vdW-DF2 run on AgAl4 (#139), Pd dopant on an Ag site (Pd_Ag), site fraction 1/5 finished: substitutional energy = -1.40 eV
MACE-MPA-0 (machine-learned potential) run on ordered Hf0.25Zr0.75O2 (#6) finished: speed of sound (shear waves, polycrystal) = 3.233 km/s, θ_D from the mean sound velocity = 493.4 K
TASK run on rock-salt InAs (Fm-3m), Si substituting for As, 12.5% Si finished: DOS near E_F (about ±0.4 eV) = 0.459 states/eV per atom
r²SCAN run on Mg2B (P-3m1) finished: calculated VBM–CBM gap = 0.00 eV
PBEsol+DMFT run on L21 MnFe2Si, Li dopant on a Si site (Li_Si), site fraction 1/8 finished: largest paramagnetic-state d-shell local moment at long times = 2.564 μB, maximum equal-time d-shell moment = 2.942 μB
r²SCAN run on AlB2-type CrB2, Re dopant on a Cr site (Re_Cr), site fraction 1/8 finished: lattice parameter along the a axis = 2.992 Å, c-axis length = 3.083 Å, ⟨d_NN⟩ (dopant site, 12-fold coordination) = 2.341 Å, change in average atomic volume = 1.742 %
BEEF-vdW run on Rh4Pt5Zn (#123), (101) facet, 8.1-Å-thick slab finished: calculated VBM–CBM gap = 0.00 eV
PET-OMat-S (machine-learned potential) run on TaTi3Ru2Rh2Co4Al4 (#42) finished: heat of formation = -0.72 eV per atom
PET-MAD-S 1.6 (machine-learned potential) run on ordered Hf0.25Ti1.75N (#44), neutral N monovacancy (V_N) (site 3 of 3), 36-site supercell, all Δμ = 0 relative to the elemental phases finished: E_f = 4.66 eV
PBEsol run on CuIn2AsS2 (#119), (100) facet, 10.2-Å-thick slab finished: E_surf = 0.52 J m⁻²
r²SCAN run on Ga5Al3As8 (R3m), Pb substituting for Al (site 2 of 3), 1 in 9 (remark: doubtful) finished: cell spin magnetic moment = 0.265 μB, largest single-site spin moment (m_max) = 0.031 μB
HSE06 run on Ti2TaRu4Al (#160) finished: DOS near E_F (about ±0.4 eV) = 0.052 states/eV per atom
TASK run on hawleyite (CdS) finished: calculated widest gap in the density of states around E_F = 2.615 eV, calculated electronic gap between occupied and empty levels = 2.615 eV [experiment: band gap = 2.42 eV (sphalerite, 298 K)]
PBEsol run on AgZnGa (#156), (11-20) facet, 8.8-Å-thick slab finished: work function φ = 4.40 eV
MN15-L run on orthorhombic CsH2AsO4, Cl dopant on an O site (Cl_O) (site 1 of 2), site fraction 1/16 finished: cell spin magnetic moment = 1 μB, largest single-site spin moment (m_max) = 0.319 μB
r²SCAN run on MnSn4Te5 (#79) finished: net magnetic moment μ = 0.50 μB/atom